First-principles data

With HSE06 on r2SCAN geometries, we obtain for a Zn atom (bonded to 4 O at 1.98 to 2.02 Å) in a-GaZnO (Ga:Zn = 2:1) (defect-free, quenched sample 7) (remark: such values missed their lab check; a learned potential made the glass) a ⁶⁷Zn quadrupole coupling C_Q (eQV_zz/h) of 11.6 MHz. With r2SCAN, we obtain for an In atom (with a share of the trapped electrons; neighbours O at 2.14, 2.15 and 2.22 Å; nearest metal Zn at 2.69 Å; 3.23 Å from the defect) at an O vacancy holding one H (charge -1; as H on metal; the missing O was bonded to 2 In and 2 Zn; nearest metals Zn at 2.1 Å, Zn at 2.2 Å, In at 2.5 Å, In at 2.5 Å and In at 3.2 Å) in a-InZnO (In:Zn = 2:1) (remark: not checked against measurements; a learned potential made the glass; the structure isn't a minimum in HSE06; it may ionize in a larger cell; metals trap two of the electrons, and in HSE06 such forms are almost never as stable as charge +1; includes a lasting rearrangement of the glass; without the cell's charged background, about 0.2 eV higher per unit of positive charge; with the core hole its sign may differ) an initial-state In 1s core-level shift (CLS) from the mean In binding energy in the defect-free film of 0.45 eV and an initial-state ΔBE(In 1s) vs. the same atom without the defect of 0.73 eV. With r2SCAN ΔSCF on r2SCAN+rVV10 geometries, we obtain for an F atom (bonded to C, and to Hf of the surface) of intact adsorbed CHF3 on F/a-HfO2 at 6.7 F atoms nm⁻² (coverage 0.84 per nm²) (remark: not checked against measurements; one small patch, and a learned potential made the glass; the surface is metastable, as it has a lower form) a F 1s XPS chemical shift referenced to the F atom bonded to C in the free CHF3 molecule of -0.29 eV, an initial-state term of ΔEB(F 1s) relative to F attached to C in CHF3 gas of 1.49 eV and a final-state relaxation contribution to the F 1s chemical shift from fluorine bonded to carbon in the free CHF3 molecule of -1.78 eV. Calculations on an F atom (bonded to Si of the surface; F-surface Si 1.61 Å) of reacted ClF3 (split into Cl (on Ge) and 3 × F (on Si)) on bare Si0.5Ge0.5(100), with buckled dimers (p(2×2)) (coverage 0.82 per nm²) with r2SCAN ΔSCF on r2SCAN+rVV10 geometries (remark: one random arrangement of the alloy; other products may be lower) yield a F 1s binding energy (referenced to the vacuum level of the adsorbate-free surface, calibrated to one measured line) of 689.88 eV. With HSE06, we obtain for a beryllium-on-boron substitution adjacent to a beryllium-on-boron substitution in h-BN (at the measured lattice, charge -1, spin 1/2, about C2 symmetry, nucleus: B with 3 N at 1.41 to 1.44 Å, 1.41 Å from the atom with the most spin) (remark: in a test radical the isotropic part was over 25% off the all-electron value) an isotropic hyperfine parameter a for ¹¹B of -23.9 MHz and a b(¹¹B) (A∥ = a + 2b) of 3.37 MHz. Calculations on the etch step (*Si)2(*SiH)Si• + HCl(g) → (*Si)2(*SiH)SiCl + H(g) (the dangling bond taking Cl from HCl) on dimerized Si(100)-(2×1) with one terminal Si-H bond per dimer atom (1.18 nm² cell) with HSE06-D3(BJ)//r2SCAN+rVV10 (remark: its k-points omit Γ, so the gap may be too wide) yield a computed Eg of the thin slab before reaction, surface states included of 1.47 eV, a vacuum-aligned HOMO level of the starting slab of -5.29 eV, an E_LUMO (slab, before reaction, vs. vacuum) of -3.82 eV, a computed electronic gap of the thin slab model at the TS geometry, counting surface states of 1.92 eV, a computed thin-slab E_gap incl. surface states after reaction and desorption of any volatile product of 2.10 eV and a vacuum-aligned highest occupied level of the product slab, free of gaseous products of -5.71 eV. Calculations on the reaction Hf(SCH3)3* + F* + CH3SH(g) → Hf(SCH3)4* + HF(g) at a top Hf atom (originally bonded to 6 F) on HfF4(100) surface (1.52 nm² cell) with RPBE//r2SCAN+rVV10 (remark: not checked against measurements; a state may be metastable) yield a reaction energy of ligand uptake of 1.75 eV. Calculations on the reaction (Cp)* → CHCHCHCHCH* on Al/Ru-terminated RuAl(110) with harmonic transition-state theory on RPBE//rev-vdW-DF2 yield a log10 k_fwd (s⁻¹) at 200 °C of 2.4, a log10 k_fwd (s⁻¹) at 300 °C of 4.3, a log10 k_fwd (s⁻¹) at 400 °C of 5.6 and a log₁₀ of the backward rate constant kb (s⁻¹) at 300 °C of 7.2. With r2SCAN, we obtain for substitutional C on an O site with added H near the amorphous Al2O3/amorphous InGaZnO4 interface (6.3 Å into the amorphous InGaZnO4 from interface 2) (remark: one site in one model; the defect moves or rebonds away from this site; an unsure charge correction; its depth differs with its charge; the passivant doesn't stay bonded at the defect; not checked against measurements) a hydrogen binding energy (positive when bound, relative to the free atom) for EF at the top of the valence band of amorphous InGaZnO4 of 3.94 eV, an energy released on binding a free H atom, with the Fermi level at mid-gap of amorphous InGaZnO4 of 3.19 eV and a hydrogen binding energy (positive when bound, relative to the free atom) for EF at the bottom of the conduction band of amorphous InGaZnO4 of 2.43 eV. Calculations on the gas-phase reaction Ru(cyclo[CHCHCHCHN])(EtCp) + Si(NH2)4 → Ru(cyclo[CHCHCHCHN])(NHSi(NH2)3) + EtCpH (second reactant: a molecular model of an amino group; surface modeled: silicon nitride; EtCpH: 1-ethylcyclopentadiene) with PW6B95-D3(BJ)//ωB97X-D3(BJ) (remark: not checked against measurements; the new group bends back onto the metal, which a surface may not allow) yield a 298 K reaction enthalpy of 200.9 kJ/mol. With r2SCAN, we obtain for an O atom (bonded to 2 In, 1 Ga and 1 Zn at 1.90 to 2.26 Å) in amorphous In-Ga-Zn oxide (In:Ga:Zn = 3:2:1) (defect-free, quenched sample 8) (remark: such values missed their lab check; a learned potential made the glass) a ¹⁷O QCC (C_Q) of 1.70 MHz and an electric-field-gradient (EFG) asymmetry η of 0.71. Calculations on Mg on Ga's site next to Zn on Ga's site in zinc-blende GaP (space group F-43m) (charge -1, spin 1/2, about Cs symmetry, nucleus: Ga with 4 P at 2.32 to 2.37 Å, 2.32 Å from the atom with the most spin, mean of 2 alike) with r2SCAN on HSE06 geometries (remark: probably depends on the cell's size) yield a net unpaired spin inside the atomic Voronoi polyhedron of -0.001 electrons. With DD-PBE0 on HSE06 geometries, we obtain for a fluorine-on-oxygen substitution adjacent to a tungsten-on-hafnium substitution in HfZrO4 (space group Pc) (polar orthorhombic phase, Hf and Zr in alternate (001) planes, charge -1, spin 1, on the O site with 2 Hf and 1 Zr at a mean 2.11 Å, about C1 symmetry, nucleus: O with 1 W at 2.05 Å, 1 Hf at 2.11 Å and 2 Zr at 2.13 to 2.22 Å, 2.05 Å from the atom with the most spin) an a_iso(¹⁷O) of 1.14 MHz, a ¹⁷O anisotropic HFCC A_aniso (A∥ = A_iso + 2A_aniso) of 2.88 MHz, a ¹⁷O quadrupole coupling constant of -1.66 MHz and a net unpaired spin inside the atomic Voronoi polyhedron of 0.063 electrons. Calculations on the reaction Ni(iPr-amd)2* → Ni(CH3CH(CH2)NC(CH3)NCH(CH3)CH3)(iPr-amd)* + H* on Al/Ni-terminated NiAl(110) precovered with 8.5 H per nm² (1.64 nm² cell, iPr-amd: N,N'-diisopropylacetamidinate) with r2SCAN+rVV10//rev-vdW-DF2 (remark: the same calculation in rev-vdW-DF2 missed its lab check on clean surfaces' barriers; the barrier may be too low, as DFT didn't follow the whole path; any barrier to entering the layer is left out) yield a transition-state energy referenced to the vapor-phase reactant of -0.46 eV. With r2SCAN+rVV10, we obtain for the band of the O-H stretch of weakly hydrogen-bonded OH bonded to Si (the lower in wavenumber of 2 such; 2 modes per cell) at the reacting site before the step O-SiMe3* + Sn(NMe2)4 → O-Sn(NMe2)3* + SiMe3(NMe2) (earlier: SiMe3(NMe2) binds at O-H and loses NMe2 as HNMe2) on α-cristobalite SiO2(101) surface with 4.9 single silanol groups per nm² (1.6 nm² cell) an average length of the bonds undergoing the stretching vibration of 0.968 Å, a bond-projected interatomic force constant in Cartesian coordinates of 47.1 eV/Å² and a H-bond contact distance between H and O of 2.32 Å. Calculations on the reaction GaCl3(g) + NH2* → NH(GaCl2)* + HCl(g) (exchange with a surface group; the two bonds swap partners) at a surface Al atom on H/AlN(0001), with the reaction site excluded from the H coverage (H on three top atoms in four, a neighbouring Al bears H, 1.00 nm² cell) with HSE06-D3(BJ)//r2SCAN+rVV10 (remark: not checked against measurements; a higher saddle may lie on the way; a lower path may exist; no saddle was found; the surface rearranged as it relaxed) yield an E_act, measured from the start of the reaction coordinate of 3.25 eV.